Computed values

* a Ga vacancy with added 2 H near the interface of amorphous SiO2 on amorphous InGaZnO4 (model 2), 2.4 Å into the amorphous InGaZnO4 from interface 1: HISS (remark: one site in one model; a metastable level in HSE06; includes a wider rearrangement of the stack; the same calculation in HSE06 missed its lab check) (0/-1) charge transition level above the a-InGaZnO4 VBM 1.07 eV
* an O vacancy with added 2 Cl near the interface of amorphous Al2O3 on amorphous InGaZnO4, 0.2 Å into the amorphous InGaZnO4 from interface 1: HISS (remark: one site in one model; the same calculation in HSE06 missed its lab check) (+2/0) charge transition level above the a-InGaZnO4 VBM 2.10 eV